Simulation summary

crystal, system, functional, remark, result
an intermediate of the gas-phase ligand exchange InF3 + SnCl4 → InClF2 + SnCl3F, "singlet, with both the old and the new bonds", PW6B95-D3(BJ)//ωB97X-D3(BJ), not checked against measurements, enthalpy at 298 K with respect to the infinitely separated reactants -88.1 kJ/mol
"initially bare monoclinic HfO2(-111), then modified (O replaced by S: 3.1 per nm²)", "recoil ejection of HfS from the surface, kick along the outward normal to the group HfS as a whole with ligands that it shared with its neighbours, which has 4 Hf-O, 1 Hf-S and 1 S-Hf bonds to the surface and whose Hf lies 1.48 Å below the highest atom, 1.31 nm² cell at 0 K", r²SCAN molecular dynamics, "not checked against measurements; may be off, as the trajectory didn't conserve energy well", estimated outward kinetic energy of the ejected HfS2 after a recoil of 17.27 eV 0.12 eV
otherwise H-covered diamond(111), "reaction H(g) + SiH2Cl* → SiH2* + HCl(g) (abstraction by a radical) at a surface C atom, a neighbouring C bears H, 0.88 nm² cell", r²SCAN+rVV10, -, "ZPE correction to the activation barrier, relative to the adsorbed state 0.00 eV; difference in zero-point energy between the transition state and the separated reactants 0.02 eV; ZPE correction to the adsorption energy of the unreacted adsorbed state 0.02 eV; ZPE correction to the reaction energy, separated reactants → separated products 0.08 eV"
"thermal atomic layer deposition of Ir on Ir(100) using Ir(CH2CHCH2)(CO)3, O3 and H2, pulsed in that order", "doses: 10 Pa for 2 s then 100 Pa for 10 s then 100 Pa for 10 s, with 5 s purges", a mean-field microkinetic model on optB88-vdW//rev-vdW-DF2 (worse than guessing on published processes), "this model missed its lab check; the precursor already loosens a ligand as it lands; the model has no sink for the precursor's carbon, so any that stays limits growth; unlimited, CVD-like growth from an endless supply of gas, with solid C favoured", net number of Ir atoms deposited per unit area per cycle at 300 °C 22 atoms/nm²
amorphous Ga-Zn oxide (Ga:Zn = 5:1), "O atom (neighbours Ga at 1.83 Å (which has 4 O), Ga at 1.84 Å (4 O), Ga at 1.91 Å (4 O)), defect-free, quenched sample 5, 1 eV broadening, energy scale calibrated to ZnO's measured peak", r²SCAN with a full core hole, such values missed their lab check; a learned potential made the glass, "E_onset (O K-edge, σ = 0.25 Mb) 533.06 eV; absorption-weighted mean photon energy ⟨E⟩ at the O K edge from 528 to 548 eV 539.07 eV; position of the 1st of 3 absorption peaks at the O K edge 534.3 eV; E_peak (O K-edge XAS, 2nd of 3 peaks) 538.2 eV; O K-edge XANES peak position (peak 3 of 3) 544.5 eV"
"HfO2:La (Pca2₁, 12.5% cation-site substitution, 3.12% of O sites vacant for charge balance)", "epitaxially strained to the (111) plane of the polar phase at 0% biaxial strain, in its own lowest-energy orientation, single Hf28La4O62 SQS", HSE06 on r²SCAN+rVV10 geometries, not checked against measurements, computed E_gap (counting any defect levels) 5.62 eV
gas-phase abstraction Pt(MeCp)(CH3)3 + O → Pt(MeCp)(CH2)(CH3)2 + OH, -, PW6B95-D3(BJ)//ωB97X-D3(BJ), the same calculation in ωB97M-V missed its lab check on transition metals' reaction enthalpies, Δ_rH(298 K) -12.7 kJ/mol
reaction Mo(N(CH3)2)4* + H* → Mo(N(CH3)2)3* + HN(CH3)2* on Si-terminated tetragonal MoSi2(112) precovered with 4.8 H per nm², slab cell with a surface area of 1.65 nm², RPBE//rev-vdW-DF2, "the barrier may be too low, as DFT didn't follow the whole path; DFT didn't follow the whole path", reaction barrier referenced to the separately adsorbed reactants 1.49 eV